Within r²SCAN, a hexagonal MoP₄TaW₂(112̄0) slab [P6̄m2] (6.5 Å thick film) is found to have a computed E_gap of 0.0 eV.
Within HSE03, an orthorhombic CdHgSe₅Zn₃(100) slab [Imm2] (8.2 Å thick film) is found to have a computed E_gap of 1.9 eV.
An atomically thin sheet of monoclinic O₆Sb₂U [C2/m] (2-layer) was studied in HISS, where its computed E_gap equals 3.9 eV.
monoclinic AgAlSr₂ [P2₁/m] was studied in HSE06, where its computed E_gap equals 0.0 eV.
Within HSE06, orthorhombic CuNb₈ [Fmmm] is found to have a computed E_gap of 0.0 eV.
Within HSE03, a cubic AlAu₂(110) slab [Fm3̄m] (8.5 Å thick film) is found to have a computed E_gap of 0.0 eV. As measured, bulk AlAu2 (phase not stated) has a band gap of 0 eV (metallic, no gap).
Within SCAN+rVV10, orthorhombic IrSSb [Pca2₁] is found to have a computed E_gap of 1.2 eV.
Within HISS, an orthorhombic AlAsGaSb(010) slab [Pmm2] (14.6 Å thick film) is found to have a computed E_gap of 1.2 eV.
cubic calcium nitride hydride (Ca₂NH) [Fd3̄m] was studied in r²SCAN, where its computed E_gap equals 1.9 eV.
Within HISS, a tetragonal Co₂Sb₂Sr(101) slab [I4/mmm] (8.0 Å thick film) is found to have a computed E_gap of 0.0 eV.
Within PBEsol, Hf2Zn [I4/mmm] is found to have a computed E_gap of 0.0 eV.
A sheet of TiMo2S6 [Cm] (1 layer) was studied in HSE06+D3(BJ), where its computed E_gap equals 0.6 eV.
Within PBEsol, a tetragonal C₅Ta₃TiV(110) slab [I4mm] (6.6 Å thick film) is found to have a computed E_gap of 0.0 eV.
The (001) surface of ferberite (iron tungstate) (9.8 Å thick film) was studied in HSE06, where its computed E_gap equals 2.2 eV.
Within HSE06, Ba2SrLu4O9 [R3] is found to have a computed E_gap of 5.1 eV.
The (001) surface of Ca8PN4 [F-43m] (10.5 Å film) was studied in r²SCAN, where its computed E_gap equals 0.0 eV.
Au6In [R-3] was studied in HSE06, where its computed E_gap equals 0.0 eV.
rhombohedral Ga₄InP₂Sb₃ [R3m] was studied in LDA, where its computed E_gap equals 0.0 eV.
an orthorhombic Ru₆SbTi₅(001) slab [Immm] (19.6 Å thick film) was studied in HSE06, where its computed E_gap equals 0.0 eV.
Rb2BaCd2S4 [C2/m] was studied in PBEsol, where its computed E_gap equals 1.6 eV.
Within PBEsol+D3(BJ), Cd6SSe5 [P31m] is found to have a computed E_gap of 0.8 eV.
Within mBJ, AgHgS [C2/m] is found to have a computed E_gap of 1.6 eV.
Within HSE06, a monoclinic As₂In₅P₂Sb(010) slab [Cm] (8.6 Å thick film) is found to have a computed E_gap of 1.6 eV.
tetragonal CrMnPt₆ [P4/mmm] was studied in HSE12s, where its computed E_gap equals 0.0 eV.
Within r²SCAN, rhombohedral N₃OZr₆ [R3] is found to have a computed E_gap of 0.0 eV.
Within HSE06, a (001) film of La5P4As (about 11 Å thick ({110} on the underlying cubic axes), with Ce for the outermost La) is found to have a computed E_gap of 0.0 eV.
monoclinic Hg₂S₃SeZn₂ [Cm] was studied in HSE06, where its computed E_gap equals 1.4 eV.
The (100) surface of HfRuSi [Pnma] (6.4 Å film) was studied in HSE06, where its computed E_gap equals 0.0 eV.
tetragonal NbRh₈ [I4/mmm] was studied in HISS, where its computed E_gap equals 0.0 eV.
Within PBEsol, hexagonal GdOs₂ [P6₃/mmc] is found to have a computed E_gap of 0.0 eV.
Within HISS, MgY2Ag [P4/mmm] is found to have a computed E_gap of 0.0 eV.
orthorhombic AgCl₆CuNa₄ [Cmmm] was studied in M06-SX, where its computed E_gap equals 3.4 eV.